Calculated properties

DFT (PBE) gives cubic ZrN (remark: without LO-TO splitting) a highest phonon wavenumber at q = 0 (without LO–TO splitting) of 477 cm⁻¹.